- reaction 11/3 TiSi2(s) + Ti(C6H6)2(g) → 22/3 SiC(s) + 14/3 TiC(s) + 6 H2(g): RPBE//rev-vdW-DF2 (remark: this method missed its lab check, putting depositions too far uphill) reaction energy (electronic) -3.39 eV, reaction free energy at 200 °C with each gas at 1 bar -6.87 eV, reaction free energy at 300 °C with each gas at 1 bar -7.31 eV, reaction free energy at 400 °C with each gas at 1 bar -7.76 eV
- gas-phase reaction SeMe(NEt2) → SeMe + NEt2: CCSD(T)//PBE0-D3(BJ) (remark: not checked against measurements) bond dissociation enthalpy at 298 K 203.0 kJ mol⁻¹
- Ga-Zn-O in the amorphous phase (Ga:Zn at. ratio 2:1), O atom (bonded to 1 Ga and 3 Zn; 3.76 Å from the defect) at interstitial H (charge +1; as a hydroxyl; nearest metals Ga at 2.2 Å, Ga at 2.3 Å, Ga at 2.6 Å, Ga at 2.8 Å and Ga at 3.4 Å): LAK on r²SCAN geometries (remark: such values missed their lab check; a learned potential made the glass) ¹⁷O NMR quadrupolar coupling parameter C_Q 3.67 MHz
- polar orthorhombic (Pca21) Hf0.5Zr0.5O2 with Cr on 12.5% of the cation sites and compensating vacancies on 3.12% of the O sites, stress-free, one quasi-random Hf14Zr14Cr4O62 cell: r2SCAN (remark: not checked against measurements) unit-cell dimension a 5.254 Å, b-axis lattice parameter 5.028 Å, unit-cell dimension along the c axis 5.058 Å
- Ni7 Zr2 in C2/m, monoclinic, r²SCAN geometry, a < c < b setting: r²SCAN + Boltzmann transport with a constant mean free path (remark: this method missed its lab check; the bands' parts of the mean Hall coefficient nearly cancel, so unequal scattering could change even its sign) direction-averaged ordinary low-field Hall coefficient RH at 295 K (negative for electrons) 1.12 ×10⁻¹⁰ m³/C
- perovskite compound KTaO₃, -1% biaxially strained (001) film, P4mm structure, pseudo-cubic axes a ≤ b, single-domain fixed-strain response at 0 K: LDA (remark: the same calculation in r2SCAN+rVV10 missed its lab check; functionals disagree over twofold along one direction; functionals disagree on how polar it is; the cell is polar, so this may be a frozen ferroelectric's response; the soft mode is very sensitive to the pseudopotentials) average static dielectric constant 205, out-of-plane static dielectric constant 458, εs along a 77.9, static κ along the b axis 77.9, static permittivity parallel to the c axis 458
- F in place of one Al atom 4.2 Å below the Al/Ni-terminated NiAl(110) surface, F relaxes off the site: rev-vdW-DF2 perpendicular height of fluorine measured from the outermost atoms of the clean surface -3.39 Å, off-site relaxation distance of fluorine 1.00 Å, d_min(F–Al) 1.81 Å, Bader charge of the fluorine atom -0.88 e, max. host atom displacement 0.34 Å
- amorphous form of Ga₂O₃, Ga atom (bonded to 6 O at 1.91 to 2.10 Å), sample 1, generated by quenching, no defect introduced: r²SCAN with semicore states (remark: such values missed their lab check; a learned potential made the glass) ⁷¹Ga quadrupolar coupling constant C_Q 8.0 MHz
- N(CH₃)₂* dissociation to CH₃NCH₂* + H* at the (111) surface of copper: RPBE//rev-vdW-DF2 (remark: not checked against measurements) reaction energy relative to isolated adsorbed species, without coadsorbate interactions 0.04 eV
- C₂H₂(ads) → CHC(ads) + H(ads) on CoAl(110) with mixed Al/Co termination: harmonic transition-state theory on rev-vdW-DF2 (remark: this method missed its lab check on barriers) log10 of the rate constant of the forward reaction in s⁻¹ at 200 °C 2.8, log10 of the rate constant of the forward reaction in s⁻¹ at 300 °C 4.8, log10 of the rate constant of the forward reaction in s⁻¹ at 400 °C 6.2, log10 of the reverse rate constant in s⁻¹ at 300 °C, per site at unit coverages 5.5, log10 of the reactive sticking coefficient at 300 °C 0.0
- slab of Mo(110) with preadsorbed O (0.50 ML, 2×1 pattern, threefold hollow positions) and 3.6 F atoms subsequently adsorbed per nm², removal of one surface atom as MoOF4(g), periodic surface cell, 1.12 nm² in area: r²SCAN+rVV10 (remark: not checked against measurements; an upper bound) removal energy at the easiest site found, with any ligands taken from the surface 7.70 eV
- a single Cu adatom at a B step (with a triangular microfacet) of Ru(0001): transition-state theory on PBEsol (remark: the same calculation in r2SCAN+rVV10 missed its lab check on barriers) terrace diffusion hop rate per path at 25 °C 1.2e+10 s⁻¹, terrace diffusion hop rate per path at 100 °C 3.3e+10 s⁻¹